KNa₂TlBr₃Cl (Pm) by PBEsol+D3(BJ) (remark: doubtful: it includes the strain energy of another functional's geometry) => ΔE_mix vs. P2/m KNa₂TlCl₄ and P2/m KNa₂TlBr₄ 4.344 meV per atom
KNa₂TlBr₂Cl₂ (P2/m) by PBEsol+D3(BJ) (remark: doubtful: it includes the strain energy of another functional's geometry) => ΔE_mix vs. P2/m KNa₂TlCl₄ and P2/m KNa₂TlBr₄ 12.33 meV per atom